DFT results

* unsupported (001) nanosheet comprising 6 cationic layers of m-HfO$_{2}$ (P21/c), 26 Å² surface cell, 2 NH$_{3}$ added to each of the top and bottom faces: r²SCAN+rVV10 (remark: not checked against measurements) mean effective coordination number CN_eff for cation plane 1 from the top surface and its counterpart from the bottom surface 6.6, mean effective coordination number CN_eff for cation plane 2 from the top surface and its counterpart from the bottom surface 6.7, mean effective coordination number CN_eff for cation plane 3 from the top surface and its counterpart from the bottom surface 6.8
* unsupported (-111) nanosheet comprising 5 cationic layers of m-ZrO$_{2}$ (P21/c), 44 Å² surface cell, 1 HF added to each of the top and bottom faces: r²SCAN+rVV10 (remark: not checked against measurements) mean effective coordination number CN_eff for cation plane 1 from the top surface and its counterpart from the bottom surface 6.2, mean effective coordination number CN_eff for cation plane 2 from the top surface and its counterpart from the bottom surface 6.8, mean effective coordination number CN_eff for cation plane 3 from the top surface and its counterpart from the bottom surface 6.7
* unsupported (100) nanosheet comprising 6 cationic layers of antipolar Pbca-Hf$_{0.5}$Zr$_{0.5}$O$_{2}$, bare slab biaxially strained by -1.5%, Hf and Zr on alternating cation planes, indices based on a 10.0 × 5.2 × 5.1 Å unit cell: r²SCAN+rVV10 (remark: not checked against measurements) effective coordination number (ECN) in cation layer 1, counting from the face with higher E$_{vac}$ 5.0, effective coordination number (ECN) in cation layer 2, counting from the face with higher E$_{vac}$ 5.9, effective coordination number (ECN) in cation layer 3, counting from the face with higher E$_{vac}$ 6.9, effective coordination number (ECN) in cation layer 4, counting from the face with higher E$_{vac}$ 6.9, effective coordination number (ECN) in cation layer 5, counting from the face with higher E$_{vac}$ 6.9, effective coordination number (ECN) in cation layer 6, counting from the face with higher E$_{vac}$ 5.5
* free-standing (001)-cut membrane of rutile-structured SnO$_{2}$ (P42/mnm) comprising 5 cationic layers, clean surface: r²SCAN+rVV10 (remark: not checked against measurements) mean effective coordination number CN_eff for cation plane 1 from the top surface and its counterpart from the bottom surface 4.0, mean effective coordination number CN_eff for cation plane 2 from the top surface and its counterpart from the bottom surface 5.9, mean effective coordination number CN_eff for cation plane 3 from the top surface and its counterpart from the bottom surface 6.0